Computed values

Measurements on TlI (Cmcm) find an electron affinity of 3 eV. We ran HSE on yellow thallium iodide (010) (outermost layer Tl, subsurface I, from the bulk band edges) and found that its electron affinity χ is 2.77 eV. We ran HSE on Zn2PN3 (100) in Cmc21 (outermost layer Zn, subsurface N, from the bulk band edges) and found that its electron affinity χ is 1.75 eV. We ran HSE on the (110) surface of FeF3 in Pm-3m (ending in half a plane of FeF over 2 F, from the bulk band edges) and found that its electron affinity χ is 6.21 eV. We ran r2SCAN+rVV10 on the (110) surface of Cs2HfI6 in Fm-3m (ending in half a plane of I over Cs2HfI2, from the bulk band edges) and found that its electron affinity χ is 3.72 eV. When the (110) surface of chalcopyrite BeSiN2 in I-42d (ending in BeSiN2 over BeSiN2, from the bulk band edges) is calculated with r²SCAN, the electron affinity χ is 2.93 eV. We ran HSE on CdI2-type magnesium iodide (10-10) in P-3m1 (outermost layer I, subsurface Mg, from the bulk band edges) and found that its electron affinity χ is 2.83 eV. We ran HSE on alluaudite-like Na3In2(PO4)3 (010) (outermost layer half a layer of Na2O4, subsurface Na, from the bulk band edges) and found that its electron affinity χ is 2.63 eV. When NH4BPO4F (110) in P213 (outermost layer H, subsurface H, half a layer of N2O2, 3 H and NH2BPO2F, from the bulk band edges) is calculated with HSE, the electron affinity χ is 0.98 eV. We ran HSE on the (011) surface of K2AgTaS4 in Fddd (ending in K over S, from the bulk band edges) and found that its electron affinity χ is 1.48 eV. When the (010) surface of ruarsite (RuAsS) in P21/c (ending in AsS over 2 Ru, from the bulk band edges) is calculated with r²SCAN, the electron affinity χ is 4.42 eV. We ran HSE on Ca6MoO8 (110) in I4/mmm (outermost layer O, subsurface Ca4O2, from the bulk band edges) and found that its electron affinity χ is 1.06 eV. When chromium dinitride (10-12) in P63/mmc (outermost layer CrN2, subsurface CrN2, from the bulk band edges) is calculated with HSE, the electron affinity χ is 4.17 eV. We ran HSE on thallium gallium telluride (101) in I4/mcm (outermost layer Te, subsurface TlGa, from the bulk band edges) and found that its electron affinity χ is 4.03 eV. When NbMoO4 (010) in Cmmm (outermost layer O, subsurface NbMoO2, from the bulk band edges) is calculated with HSE, the electron affinity χ is 4.35 eV. When AgInTeS (110) in Cc (outermost layer Te, subsurface In, from the bulk band edges) is calculated with HSE, the electron affinity χ is 4.54 eV. When the (100) surface of GaAl3N4 in Pmn21 (ending in Al2N2 over GaAlN2, from the bulk band edges) is calculated with r²SCAN, the electron affinity χ is 1.97 eV. When monoclinic MnSb2S4 (100) (outermost layer Sb, subsurface 2 S, from the bulk band edges) is calculated with r2SCAN+rVV10, the electron affinity χ is 3.13 eV. We ran r²SCAN on the (001) surface of Na2PdO3 in C2/m (ending in half a plane of Na over 3 O, from the bulk band edges) (remark: The ionisation energy lies outside the usual range, so it may be wrong) and found that its electron affinity χ is 0.27 eV. We ran HSE on the (10-12) surface of CaZn2Sb2 in P-3m1 (ending in half a plane of Ca over Zn, from the bulk band edges) and found that its electron affinity χ is 2.95 eV. When Mg6Ge2Si (013) in Immm (outermost layer 3 Mg, subsurface Ge2Si, from the bulk band edges) is calculated with r²SCAN, the electron affinity χ is 2.79 eV. We ran r²SCAN on Cu2SiSe3 (100) in Cmc21 (outermost layer CuSe, subsurface SiSe, from the bulk band edges) and found that its electron affinity χ is 3.88 eV. We ran r²SCAN on Ba2InGaO5 (011) in Imma (outermost layer half a layer of In, subsurface O, from the bulk band edges) and found that its electron affinity χ is 1.80 eV. When barium cuprate (010) in Cmcm (outermost layer O, subsurface Ba, from the bulk band edges) is calculated with r²SCAN, the electron affinity χ is 1.63 eV. We ran HSE on the (110) surface of KCuO2 in Cmcm (ending in K over 2 O, from the bulk band edges) and found that its electron affinity χ is 2.04 eV.